Calculated properties

* SrRh2 (space group P63/mmc), (10-10) surface, 9.3 Å film: LDA work function 2.0 eV
* Cs$_{3}$NaTe$_{4}$(100) surface (space group Immm), 8.6 Å film: PBEsol work function 3.0 eV